DFT results

Compound & Space group & Functional & Result \\
\hline
GdRuRhGe$_2$ & I$\bar{4}$m2, no. 119 & r2SCAN & formation energy per atom -0.8 eV atom⁻¹ \\
AuCr(SO4)2 & C2/m & r2SCAN+U & electron mass 3° off the [101] direction 4.8 m_e; electron effective mass along the b axis 6.7 m_e; electron mass 5° off the [10$\bar{1}$] direction 20 m_e \\
Y$_5$As$_4$Te & C2/m, no. 12 & r2SCAN+rVV10 & K$_0$ 81 GPa \\
NaBa2CeF8 & I-4m2 & r2SCAN+U & E$_{hull}$ 48 meV/atom; density 4.66 g/cm3 \\